Relaxed structures from a DFT study of H on N's site at the threading edge (a-type) dislocation in GaN (P63mc)

They can include metastable forms and reference structures, such as a clean host or a free molecule. Learned potentials proposed many of the starting structures, and made any amorphous part.

The defect in the dipole's cell (Ga340HN339), relaxed in r2SCAN:
680
Lattice="27.1075 0 -0.0001 1.6682 27.6389 -0.0003 0 0 10.3674" pbc="T T T"
Ga 19.44 0.173 0.006
Ga 22.792 0.179 0.003
Ga 16.048 0.338 0.01
Ga 26.21 0.358 0.001
Ga 12.656 0.536 0.005
Ga 2.517 0.55 0.001
Ga 5.913 0.706 0.002
Ga 9.272 0.704 0.003
Ga 17.816 2.942 0.001
Ga 21.126 2.888 0.001
Ga 24.446 2.94 -0.001
Ga 14.461 3.1 0.002
Ga 4.138 3.298 -0.001
Ga 11.057 3.31 0
Ga 7.601 3.474 0.002
Ga 18.035 8.44 -0.001
Ga 14.952 8.58 -0.001
Ga 19.637 11.19 -0.001
Ga 16.609 11.336 -0.001
Ga 16.777 17.059 -0.001
Ga 13.775 17.247 0.002
Ga 10.726 17.375 0
Ga 18.485 19.792 0.025
Ga 15.426 19.98 0.006
Ga 12.332 20.109 0.004
Ga 6.065 20.154 -0.001
Ga 9.204 20.172 0.001
Ga 17.308 22.639 0.008
Ga 14.075 22.802 0.004
Ga 7.612 22.913 -0.001
Ga 10.844 22.897 0.001
Ga 22.772 25.023 0.021
Ga 19.286 25.229 0.028
Ga 26.273 25.252 0.001
Ga 15.902 25.412 0.007
Ga 2.579 25.454 -0.001
Ga 5.935 25.596 0
Ga 9.249 25.641 0.002
Ga 12.557 25.575 0.003
Ga 20.42 22.544 0.116
N 18.034 8.449 1.949
N 21.157 8.385 1.948
N 24.29 8.414 1.947
N 27.399 8.539 1.945
N 14.946 8.595 1.947
N 3.329 8.757 1.937
N 11.931 8.808 1.936
N 6.155 9.163 1.889
N 9.114 9.197 1.885
N 19.643 11.203 1.94
N 22.703 11.174 1.938
N 25.75 11.275 1.938
N 16.615 11.352 1.942
N 1.646 11.482 1.936
N 13.623 11.556 1.939
N 4.581 11.79 1.922
N 10.689 11.832 1.922
N 7.631 11.932 1.916
N 21.182 13.945 1.922
N 24.196 14.006 1.928
N 18.188 14.104 1.935
N 27.186 14.214 1.932
N 15.206 14.318 1.941
N 3.049 14.478 1.932
N 12.228 14.534 1.935
N 6.093 14.636 1.93
N 9.179 14.653 1.932
N 22.665 16.732 1.926
N 19.741 16.835 1.93
N 25.629 16.925 1.916
N 16.782 17.075 1.939
N 1.498 17.191 1.934
N 13.783 17.266 1.942
N 4.547 17.355 1.937
N 7.637 17.42 1.939
N 10.729 17.388 1.94
N 23.925 19.585 1.907
N 26.947 19.892 1.934
N 15.434 19.989 1.946
N 2.931 20.06 1.941
N 12.334 20.115 1.948
N 6.06 20.155 1.944
N 9.203 20.174 1.947
N 20.58 22.341 1.946
N 24.984 22.499 1.905
N 28.244 22.698 1.94
N 4.378 22.835 1.949
N 19.444 0.137 1.975
N 22.791 0.144 1.973
N 16.057 0.296 1.974
N 26.212 0.325 1.964
N 2.516 0.517 1.964
N 12.657 0.505 1.969
N 5.912 0.685 1.97
N 9.27 0.684 1.972
N 17.819 2.918 1.967
N 21.126 2.867 1.965
N 24.444 2.913 1.964
N 0.717 3.065 1.963
N 14.462 3.07 1.967
N 4.137 3.264 1.968
N 11.056 3.278 1.97
N 7.599 3.464 1.982
N 19.516 5.627 1.959
N 22.765 5.617 1.957
N 16.257 5.716 1.961
N 26.038 5.689 1.958
N 2.259 5.851 1.962
N 12.946 5.885 1.964
N 5.679 6.123 1.973
N 9.533 6.161 1.974
N 18.518 19.788 1.956
N 17.314 22.61 1.952
N 14.069 22.791 1.956
N 7.613 22.903 1.953
N 10.84 22.889 1.955
N 22.794 24.964 1.993
N 19.308 25.153 1.99
N 26.288 25.224 1.964
N 2.584 25.426 1.959
N 15.9 25.381 1.967
N 5.934 25.575 1.961
N 9.246 25.624 1.963
N 12.555 25.556 1.965
H 21.228 19.268 2.088
Ga 19.462 1.995 2.596
Ga 22.786 2.003 2.594
Ga 16.109 2.138 2.598
Ga 26.166 2.161 2.593
Ga 12.718 2.345 2.598
Ga 2.466 2.353 2.596
Ga 5.898 2.541 2.599
Ga 9.3 2.542 2.6
Ga 21.136 4.712 2.593
Ga 17.866 4.763 2.593
Ga 24.414 4.758 2.592
Ga 0.632 4.898 2.592
Ga 14.56 4.908 2.594
Ga 4.026 5.096 2.598
Ga 11.178 5.115 2.598
Ga 7.595 5.325 2.636
Ga 19.575 7.468 2.593
Ga 22.732 7.457 2.592
Ga 25.887 7.527 2.592
Ga 16.438 7.556 2.594
Ga 1.9 7.672 2.593
Ga 13.345 7.707 2.594
Ga 4.928 7.884 2.594
Ga 10.34 7.918 2.592
Ga 21.164 10.219 2.591
Ga 24.255 10.248 2.591
Ga 18.085 10.286 2.593
Ga 15.051 10.438 2.592
Ga 27.317 10.376 2.59
Ga 3.219 10.594 2.587
Ga 12.058 10.648 2.588
Ga 6.14 10.955 2.586
Ga 9.14 10.981 2.586
Ga 19.643 13.026 2.59
Ga 22.704 12.993 2.588
Ga 25.75 13.104 2.586
Ga 16.633 13.191 2.589
Ga 1.643 13.32 2.585
Ga 13.648 13.399 2.589
Ga 4.612 13.602 2.588
Ga 10.675 13.641 2.59
Ga 7.641 13.728 2.588
Ga 21.17 15.74 2.579
Ga 24.21 15.816 2.578
Ga 18.183 15.929 2.585
Ga 27.197 16.044 2.584
Ga 15.222 16.162 2.592
Ga 3.07 16.303 2.587
Ga 12.224 16.36 2.591
Ga 6.109 16.453 2.589
Ga 9.177 16.47 2.59
Ga 25.565 18.73 2.573
Ga 16.885 18.916 2.589
Ga 1.446 19.021 2.585
Ga 13.845 19.101 2.593
Ga 4.523 19.182 2.587
Ga 7.637 19.246 2.589
Ga 10.754 19.217 2.591
Ga 18.896 21.615 2.616
Ga 26.719 21.714 2.584
Ga 15.643 21.818 2.596
Ga 2.801 21.888 2.583
Ga 12.429 21.948 2.591
Ga 6.015 21.986 2.587
Ga 9.224 22.006 2.589
Ga 20.982 24.098 2.638
Ga 24.62 24.304 2.596
Ga 17.539 24.433 2.599
Ga 28.049 24.52 2.588
Ga 14.186 24.623 2.594
Ga 4.296 24.667 2.588
Ga 7.602 24.74 2.59
Ga 10.886 24.726 2.592
Ga 22.775 26.858 2.601
Ga 19.383 26.991 2.608
Ga 26.211 27.062 2.592
Ga 15.979 27.215 2.598
Ga 2.521 27.257 2.592
Ga 5.914 27.416 2.592
Ga 12.598 27.399 2.595
Ga 9.259 27.47 2.594
Ga 7.644 8.448 2.715
Ga 22.582 18.481 2.656
Ga 19.796 18.599 2.675
Ga 23.796 21.288 2.712
N 24.414 4.776 4.55
N 16.448 7.549 4.539
N 19.578 7.466 4.541
N 22.731 7.458 4.54
N 25.881 7.527 4.537
N 1.884 7.665 4.532
N 13.367 7.693 4.533
N 4.897 7.86 4.522
N 10.379 7.889 4.52
N 7.649 8.156 4.508
N 21.164 10.21 4.533
N 24.259 10.238 4.532
N 18.081 10.271 4.534
N 15.045 10.416 4.533
N 27.326 10.36 4.53
N 3.232 10.574 4.526
N 12.051 10.626 4.527
N 6.157 10.911 4.504
N 9.128 10.94 4.502
N 19.636 13.01 4.527
N 22.708 12.982 4.524
N 25.765 13.084 4.523
N 16.618 13.164 4.53
N 1.666 13.294 4.526
N 13.632 13.373 4.531
N 4.632 13.576 4.52
N 10.66 13.616 4.521
N 7.643 13.706 4.516
N 21.168 15.73 4.5
N 24.224 15.801 4.504
N 18.171 15.903 4.52
N 27.221 16.014 4.523
N 15.205 16.131 4.535
N 3.089 16.281 4.526
N 12.209 16.338 4.531
N 6.117 16.436 4.526
N 9.172 16.453 4.528
N 25.623 18.701 4.495
N 16.84 18.881 4.526
N 1.472 19.004 4.527
N 13.822 19.082 4.538
N 4.534 19.171 4.532
N 7.638 19.238 4.535
N 10.744 19.206 4.537
N 23.704 21.335 4.524
N 18.762 21.61 4.545
N 26.731 21.715 4.54
N 2.809 21.892 4.54
N 12.417 21.949 4.548
N 6.016 21.991 4.543
N 9.22 22.009 4.545
N 19.462 2.014 4.562
N 22.79 2.026 4.559
N 16.11 2.16 4.56
N 26.169 2.196 4.554
N 2.467 2.388 4.558
N 12.716 2.377 4.562
N 5.899 2.565 4.568
N 9.297 2.565 4.57
N 21.138 4.725 4.551
N 17.869 4.777 4.552
N 0.628 4.923 4.55
N 14.567 4.925 4.553
N 4.022 5.125 4.56
N 11.182 5.14 4.561
N 7.597 5.336 4.594
N 22.606 18.523 4.558
N 19.802 18.626 4.579
N 15.607 21.815 4.553
N 21.004 24.111 4.597
N 24.635 24.328 4.563
N 17.532 24.471 4.564
N 28.051 24.544 4.552
N 14.182 24.645 4.558
N 4.297 24.688 4.551
N 10.883 24.742 4.554
N 7.601 24.756 4.552
N 22.781 26.877 4.574
N 19.389 27.007 4.572
N 26.218 27.101 4.556
N 2.524 27.293 4.554
N 15.975 27.252 4.561
N 5.916 27.443 4.558
N 12.594 27.425 4.561
N 9.258 27.492 4.56
Ga 22.667 16.7 5.143
Ga 24.061 19.595 5.136
Ga 19.439 0.154 5.189
Ga 22.79 0.17 5.185
Ga 16.061 0.313 5.189
Ga 26.214 0.364 5.185
Ga 12.658 0.536 5.188
Ga 2.519 0.553 5.185
Ga 5.914 0.708 5.185
Ga 9.272 0.705 5.186
Ga 17.817 2.935 5.185
Ga 21.124 2.883 5.184
Ga 24.445 2.937 5.182
Ga 0.718 3.098 5.182
Ga 14.465 3.092 5.184
Ga 4.138 3.299 5.183
Ga 11.057 3.31 5.184
Ga 7.601 3.474 5.185
Ga 19.517 5.632 5.181
Ga 22.763 5.624 5.18
Ga 16.261 5.722 5.179
Ga 26.034 5.7 5.178
Ga 2.254 5.864 5.174
Ga 12.954 5.892 5.174
Ga 5.684 6.147 5.17
Ga 9.531 6.19 5.17
Ga 18.035 8.437 5.182
Ga 21.157 8.378 5.182
Ga 24.289 8.406 5.181
Ga 27.398 8.525 5.181
Ga 14.951 8.576 5.182
Ga 3.325 8.735 5.18
Ga 11.941 8.784 5.18
Ga 6.191 9.106 5.16
Ga 9.088 9.141 5.157
Ga 19.637 11.187 5.182
Ga 22.705 11.159 5.181
Ga 16.605 11.329 5.182
Ga 25.76 11.255 5.179
Ga 1.661 11.457 5.178
Ga 13.615 11.53 5.18
Ga 4.605 11.761 5.174
Ga 10.672 11.803 5.175
Ga 7.635 11.906 5.173
Ga 21.177 13.932 5.181
Ga 24.21 13.985 5.175
Ga 18.17 14.079 5.18
Ga 27.209 14.183 5.176
Ga 15.19 14.29 5.181
Ga 3.073 14.452 5.177
Ga 12.212 14.51 5.181
Ga 6.105 14.618 5.178
Ga 9.174 14.636 5.179
Ga 19.729 16.804 5.169
Ga 25.654 16.894 5.174
Ga 16.767 17.049 5.184
Ga 1.522 17.167 5.176
Ga 13.769 17.246 5.184
Ga 4.561 17.341 5.18
Ga 7.641 17.41 5.181
Ga 10.723 17.375 5.183
Ga 18.411 19.807 5.165
Ga 26.988 19.879 5.167
Ga 15.406 19.98 5.185
Ga 2.949 20.056 5.178
Ga 12.323 20.111 5.185
Ga 6.067 20.154 5.182
Ga 9.202 20.172 5.184
Ga 25.001 22.51 5.171
Ga 17.292 22.639 5.193
Ga 28.258 22.714 5.176
Ga 14.06 22.804 5.187
Ga 4.385 22.85 5.181
Ga 7.615 22.915 5.183
Ga 10.839 22.899 5.185
Ga 22.765 24.978 5.196
Ga 19.33 25.133 5.2
Ga 26.289 25.269 5.185
Ga 15.905 25.412 5.19
Ga 2.588 25.461 5.183
Ga 5.938 25.599 5.184
Ga 9.249 25.643 5.185
Ga 12.556 25.577 5.186
Ga 21.266 19.805 5.301
Ga 20.644 22.169 5.281
N 26.211 0.324 7.149
N 2.516 0.517 7.148
N 21.127 2.869 7.148
N 24.444 2.914 7.147
N 0.717 3.065 7.147
N 14.459 3.075 7.15
N 19.516 5.626 7.142
N 22.765 5.616 7.141
N 16.256 5.716 7.144
N 26.038 5.687 7.142
N 2.26 5.848 7.145
N 12.944 5.886 7.148
N 18.033 8.446 7.132
N 21.157 8.382 7.131
N 24.291 8.41 7.13
N 27.402 8.533 7.128
N 14.944 8.593 7.131
N 3.331 8.755 7.121
N 11.93 8.808 7.12
N 6.156 9.162 7.073
N 9.114 9.196 7.069
N 19.641 11.196 7.123
N 22.704 11.165 7.121
N 16.611 11.345 7.126
N 25.757 11.259 7.12
N 1.65 11.477 7.12
N 13.622 11.555 7.123
N 4.582 11.789 7.105
N 10.689 11.832 7.105
N 7.632 11.931 7.1
N 21.181 13.93 7.113
N 24.216 13.967 7.108
N 18.176 14.084 7.12
N 27.194 14.203 7.116
N 15.203 14.315 7.124
N 3.053 14.475 7.115
N 12.226 14.533 7.119
N 6.095 14.635 7.114
N 9.179 14.652 7.115
N 22.706 16.59 7.052
N 19.718 16.752 7.093
N 25.647 16.909 7.114
N 16.777 17.076 7.13
N 1.511 17.188 7.117
N 13.776 17.265 7.125
N 4.553 17.355 7.12
N 7.638 17.42 7.122
N 10.727 17.388 7.124
N 24.104 19.559 7.051
N 18.401 19.817 7.104
N 27.008 19.892 7.112
N 15.394 19.993 7.13
N 2.955 20.065 7.121
N 12.319 20.117 7.131
N 6.067 20.157 7.127
N 9.2 20.175 7.13
N 24.991 22.494 7.132
N 28.249 22.701 7.132
N 4.38 22.838 7.135
N 14.057 22.796 7.143
N 7.613 22.905 7.138
N 10.836 22.891 7.14
N 2.584 25.427 7.143
N 5.934 25.576 7.145
N 9.245 25.625 7.147
N 12.552 25.559 7.149
N 19.443 0.145 7.159
N 22.792 0.147 7.155
N 16.048 0.311 7.154
N 12.654 0.509 7.153
N 5.911 0.686 7.154
N 9.269 0.686 7.156
N 17.818 2.921 7.15
N 4.137 3.264 7.151
N 11.054 3.28 7.154
N 7.599 3.465 7.166
N 5.68 6.122 7.157
N 9.532 6.162 7.157
N 20.528 22.428 7.184
N 17.288 22.626 7.152
N 22.785 24.974 7.174
N 19.285 25.193 7.163
N 26.284 25.224 7.151
N 15.893 25.39 7.152
N 21.305 19.448 7.319
Ga 22.788 18.342 7.65
Ga 19.682 18.552 7.676
Ga 18.893 21.634 7.736
Ga 19.463 2 7.778
Ga 22.787 2.005 7.776
Ga 16.104 2.147 7.779
Ga 26.165 2.161 7.777
Ga 12.716 2.348 7.782
Ga 2.466 2.352 7.779
Ga 5.897 2.541 7.783
Ga 9.299 2.543 7.784
Ga 21.137 4.713 7.776
Ga 17.865 4.765 7.777
Ga 24.415 4.757 7.775
Ga 0.632 4.897 7.776
Ga 14.558 4.91 7.777
Ga 4.026 5.095 7.781
Ga 11.177 5.116 7.781
Ga 7.594 5.325 7.82
Ga 19.575 7.467 7.777
Ga 22.732 7.456 7.776
Ga 25.888 7.525 7.776
Ga 16.437 7.555 7.777
Ga 1.902 7.669 7.777
Ga 13.344 7.707 7.778
Ga 4.929 7.882 7.777
Ga 10.34 7.918 7.776
Ga 21.164 10.215 7.775
Ga 24.257 10.242 7.774
Ga 18.083 10.282 7.777
Ga 15.048 10.435 7.776
Ga 27.323 10.368 7.774
Ga 3.222 10.591 7.771
Ga 12.057 10.647 7.771
Ga 6.141 10.953 7.77
Ga 9.14 10.98 7.769
Ga 19.639 13.018 7.773
Ga 22.707 12.983 7.769
Ga 25.765 13.081 7.771
Ga 16.624 13.18 7.775
Ga 1.652 13.314 7.769
Ga 13.645 13.398 7.772
Ga 4.615 13.599 7.772
Ga 10.674 13.64 7.773
Ga 7.642 13.727 7.772
Ga 21.175 15.729 7.772
Ga 24.246 15.762 7.772
Ga 18.165 15.904 7.778
Ga 27.217 16.031 7.766
Ga 15.215 16.16 7.773
Ga 3.079 16.3 7.771
Ga 12.22 16.358 7.775
Ga 6.112 16.451 7.773
Ga 9.177 16.468 7.774
Ga 25.653 18.722 7.778
Ga 16.844 18.929 7.783
Ga 1.483 19.021 7.769
Ga 13.824 19.1 7.777
Ga 4.536 19.182 7.772
Ga 7.639 19.246 7.774
Ga 10.747 19.216 7.775
Ga 23.756 21.239 7.815
Ga 26.722 21.705 7.766
Ga 15.631 21.821 7.769
Ga 2.804 21.889 7.769
Ga 12.424 21.949 7.774
Ga 6.015 21.987 7.772
Ga 9.222 22.007 7.774
Ga 20.933 24.152 7.773
Ga 24.604 24.305 7.775
Ga 17.537 24.446 7.77
Ga 28.046 24.521 7.771
Ga 14.183 24.627 7.775
Ga 4.296 24.669 7.772
Ga 7.601 24.741 7.774
Ga 10.884 24.727 7.775
Ga 22.775 26.864 7.776
Ga 19.371 27.016 7.774
Ga 26.209 27.061 7.776
Ga 15.976 27.222 7.779
Ga 2.521 27.258 7.776
Ga 5.913 27.417 7.776
Ga 12.597 27.401 7.778
Ga 9.258 27.47 7.778
Ga 7.645 8.447 7.899
Ga 21.372 19.715 9.279
N 22.722 18.428 9.606
N 19.462 2.026 9.745
N 22.792 2.03 9.742
N 16.105 2.175 9.743
N 26.167 2.192 9.738
N 2.466 2.385 9.742
N 12.715 2.377 9.746
N 21.138 4.729 9.735
N 17.868 4.782 9.736
N 24.415 4.777 9.734
N 0.627 4.922 9.734
N 14.565 4.93 9.737
N 4.021 5.124 9.744
N 11.182 5.141 9.745
N 19.578 7.469 9.724
N 22.732 7.46 9.724
N 25.881 7.527 9.721
N 16.447 7.552 9.723
N 1.884 7.664 9.716
N 13.367 7.696 9.717
N 4.897 7.86 9.706
N 10.379 7.89 9.704
N 7.65 8.156 9.692
N 21.164 10.211 9.717
N 24.259 10.239 9.716
N 18.082 10.274 9.718
N 15.048 10.421 9.718
N 27.326 10.359 9.715
N 3.232 10.574 9.71
N 12.052 10.628 9.711
N 6.157 10.911 9.688
N 9.128 10.941 9.686
N 19.636 13.015 9.71
N 22.709 12.983 9.707
N 25.768 13.082 9.71
N 16.626 13.176 9.716
N 1.666 13.296 9.71
N 13.636 13.377 9.715
N 4.631 13.577 9.704
N 10.662 13.618 9.705
N 7.644 13.707 9.7
N 21.175 15.743 9.701
N 24.221 15.792 9.705
N 18.203 15.936 9.717
N 27.22 16.019 9.705
N 15.216 16.139 9.717
N 3.087 16.284 9.71
N 12.214 16.34 9.716
N 6.117 16.437 9.71
N 9.174 16.455 9.712
N 19.81 18.667 9.66
N 25.606 18.727 9.712
N 16.884 18.905 9.733
N 1.463 19.009 9.714
N 13.837 19.085 9.725
N 4.53 19.173 9.718
N 7.638 19.239 9.72
N 10.75 19.207 9.722
N 23.422 21.279 9.663
N 18.886 21.599 9.728
N 26.634 21.705 9.722
N 15.644 21.813 9.733
N 2.777 21.891 9.727
N 12.43 21.948 9.733
N 6.007 21.991 9.728
N 9.222 22.009 9.73
N 24.593 24.311 9.744
N 17.541 24.47 9.747
N 28.035 24.536 9.735
N 14.186 24.643 9.741
N 4.29 24.686 9.735
N 10.884 24.74 9.738
N 7.6 24.755 9.736
N 19.376 27.056 9.749
N 26.209 27.089 9.742
N 2.52 27.288 9.739
N 15.975 27.252 9.746
N 5.914 27.441 9.742
N 12.594 27.424 9.745
N 9.258 27.49 9.744
N 5.898 2.564 9.752
N 9.297 2.565 9.754
N 7.596 5.336 9.778
N 20.976 24.242 9.762
N 22.781 26.898 9.755
Ga 6.191 9.106 10.344
Ga 9.088 9.141 10.341
Ga 24.864 22.475 10.328
Ga 0.716 3.096 10.366
Ga 19.517 5.635 10.365
Ga 22.764 5.626 10.364
Ga 16.26 5.725 10.363
Ga 26.035 5.701 10.362
Ga 2.254 5.863 10.358
Ga 12.953 5.895 10.358
Ga 5.683 6.147 10.355
Ga 9.531 6.19 10.354
Ga 21.157 8.38 10.366
Ga 24.289 8.407 10.365
Ga 27.398 8.525 10.365
Ga 3.325 8.735 10.364
Ga 11.941 8.786 10.364
Ga 22.704 11.161 10.365
Ga 25.761 11.254 10.365
Ga 1.661 11.458 10.362
Ga 13.616 11.533 10.364
Ga 4.605 11.761 10.358
Ga 10.673 11.804 10.359
Ga 7.636 11.907 10.357
Ga 21.178 13.934 10.36
Ga 24.211 13.979 10.363
Ga 18.181 14.096 10.364
Ga 27.208 14.186 10.361
Ga 15.193 14.295 10.366
Ga 3.073 14.454 10.362
Ga 12.214 14.511 10.366
Ga 6.105 14.619 10.362
Ga 9.175 14.637 10.363
Ga 22.673 16.703 10.365
Ga 19.763 16.859 10.362
Ga 25.651 16.898 10.352
Ga 1.519 17.169 10.362
Ga 4.56 17.342 10.365
Ga 7.641 17.41 10.366
Ga 24.002 19.567 10.355
Ga 26.977 19.883 10.361
Ga 2.942 20.056 10.366
Ga 28.207 22.706 10.355
Ga 4.369 22.848 10.364
